When F_O (site 1 of 7) in ThTa2O7 (C2/m) (on 1 of 28 sublattice sites) is calculated with r2SCAN+rVV10 (remark: doubtful: it includes the strain energy of another functional's geometry), the energy of substitution is 0.95 eV.
We ran MACE-MPA-0 (machine-learned potential) on Ge substituting for As (next to 4 Al) in GaAl3PAs3 (Amm2) (1 in 18) and found that its energy of substitution is 1.50 eV.
We ran r²SCAN on As substituting for Cd in Ag2CdSiS4 (Pmn21) (1 in 4) and found that its energy of substitution is 2.80 eV.
We ran GGA-PBEsol on Fe substituting for Pt in ZrPtSi (P63mc) (1 in 12) and found that its energy of substitution is 1.05 eV.
When Br_S (site 3 of 3) in Cd6S5Se (P2/m) (on 1 of 10 sublattice sites) is calculated with GAM (remark: doubtful: it includes the strain energy of another functional's geometry), the energy of substitution is -0.49 eV.
When Cd_Zn in LiNbO3-type zinc metatitanate (on 1 of 8 sublattice sites) is calculated with HSE (remark: doubtful: it includes the strain energy of another functional's geometry), the energy of substitution is 1.07 eV.
We ran rMS-RPBEl on Ge_Ga in Sc10Ga3As3 (P-62m) (on 1 of 6 sublattice sites) (remark: doubtful: it includes the strain energy of another functional's geometry) and found that its energy of substitution is -0.77 eV.
We ran PET-OMat-S (machine-learned potential) on Al_In in Mg2Rh3In (P4/mmm) (on 1 of 4 sublattice sites) and found that its energy of substitution is -1.14 eV.
We ran PET-OMAD-S (machine-learned potential) on In_Sn in PbSnS2 (R-3m) (on 1 of 7 sublattice sites) and found that its energy of substitution is 0.08 eV.
We ran HSE on Si_Al in Pb2AlTaO6 (R-3) (on 1 of 4 sublattice sites) (remark: doubtful: it includes the strain energy of another functional's geometry) and found that its energy of substitution is 3.64 eV.
We ran r2SCAN+D3(BJ) on As substituting for Se (site 1 of 2) in Pt3S2Se2Te2 (P3m1) (1 in 8) and found that its energy of substitution is 0.20 eV.
We ran HSE on Co_Fe in Rh2O3(II)-type diiron trioxide (on 1 of 16 sublattice sites) (remark: doubtful: it includes the strain energy of another functional's geometry) and found that its energy of substitution is 1.05 eV.